Task: estimate the r²SCAN+rVV10 result for HfS3 (P21/m) (at 600 K).
Answer: κL,a 5.1 W m-1 K-1, b-axis lattice thermal conductivity 11 W m-1 K-1 and c-axis lattice thermal conductivity 0.85 W m-1 K-1

Q: What does r2SCAN give for monoclinic Gd3Si2O6Cl5 (C2/m) (remark: has imaginary modes; without LO-TO splitting)?
A: The highest optical phonon frequency at Γ is 1120 cm^-1.

Q: What does r2SCAN give for rhombohedral Sn3W(PO4)6 (R3) (remark: signs depend on the cell's orientation)?
A: The electronic term of the EO tensor element r33 is 0.95 pm/V, the electronic term of the EO tensor element r13 is -0.47 pm/V, the electronic term of the EO tensor element r22 is -0.81 pm/V, the electronic term of the EO tensor element r11 is 0.65 pm/V, the electronic term of the EO tensor element r51 is -0.48 pm/V and the electronic term of the EO tensor element r41 is 0.00 pm/V.

Task: estimate the r²SCAN+SOC result for mobile electrons in monoclinic potassium tetrafluoropalladate(II) (C2/m) (remark: The electrons are so heavy that they may hop rather than move in bands, which the calculation assumes).
Answer: S at carrier concentration 1e+18 cm⁻³ and T = 900 K -830 uV/K, S at carrier concentration 1e+19 cm⁻³ and T = 900 K -632 uV/K, S at carrier concentration 1e+20 cm⁻³ and T = 900 K -433 uV/K and S at carrier concentration 1e+21 cm⁻³ and T = 900 K -231 uV/K

Q: What does r²SCAN+rVV10 give for NiP2S6 (C2) (at 600 K)?
A: The third-order force as a percentage of the second-order force for classical thermal displacements is 23, the percent 4-phonon contribution to τ⁻¹ of heat-carrying phonons is 10 and the coherences' conductivity κC as a percentage of total lattice thermal conductivity is 4.

Q: What does r2SCAN give for diaspore-type gallium oxyhydroxide?
A: The average on-site IFC (Ga) is 289 N/m, the average on-site IFC (O) is 319 N/m and the average on-site IFC (H) is 222 N/m.

Task: estimate the r2SCAN result for CuAsSe (Pbcn) (at 300 K).
Answer: median mean free path of heat carriers 93 nm, median group velocity vg of the heat carriers 2.0 km s⁻¹ and median relaxation time of heat-carrying phonons 43 ps

Q: What does r²SCAN+SOC give for hole-type charge carriers in rhombohedral Bi2GeSe4 (R-3m) (remark: The undoped crystal's own electrons and holes change the coefficient by 10 μV/K or more up to 10¹⁹ per cm³ at 600 K and up to 10²⁰ at 900 K, and the second set's often at heavier doping and lower temperature too. Those values hang on the gap, and on giving electrons and holes the same relaxation time. r2SCAN usually makes a gap too narrow. HSE06 gives these bands a gap of 0.33 eV)?
A: The S at carrier concentration 1e+18 cm⁻³ and T = 900 K is 52 uV/K, the S at carrier concentration 1e+19 cm⁻³ and T = 900 K is 150 uV/K, the S at carrier concentration 1e+20 cm⁻³ and T = 900 K is 306 uV/K and the S at carrier concentration 1e+21 cm⁻³ and T = 900 K is 153 uV/K.

Q: What does r2SCAN give for YInO3 (P63cm)?
A: The temperature coefficient of the band gap at 300 K is -0.67 meV/K, the zero-point renormalization of the band gap is -409 meV, the vibrational correction to the energy gap at 300 K including zero-point motion is -511 meV, the thermal shift of the energy gap on going from 0 to 300 K is -102 meV and the average ion-clamped dielectric constant is 4.10.

Task: estimate the r²SCAN+rVV10 result for chalcopyrite silver gallium diselenide (at 300 kelvin).
Answer: κL,a 0.70 W m-1 K-1, b-axis lattice thermal conductivity 0.70 W m-1 K-1 and c-axis lattice thermal conductivity 0.63 W m-1 K-1
In the lab, it shows a thermal conductivity of 1.1 W/(m K) (single crystal, in the basal plane) and a thermal conductivity of 1 W/(m K) (single crystal, along c).

Q: What does r²SCAN+U give for monoclinic Fe(PO4)F (C2/c) (at 600 kelvin)?
A: The phonon frequency below which 50% of the heat is carried is 68 cm^-1 and the phonon frequency below which 90% of the heat is carried is 284 cm^-1.

Task: estimate the HSE06+SOC result for mobile electrons in monoclinic Cu2B2Se3S (C2).
Answer: S at carrier concentration 1e+18 cm⁻³ and T = 600 K -491 uV/K, S at carrier concentration 1e+19 cm⁻³ and T = 600 K -299 uV/K, S at carrier concentration 1e+20 cm⁻³ and T = 600 K -149 uV/K and S at carrier concentration 1e+21 cm⁻³ and T = 600 K -64 uV/K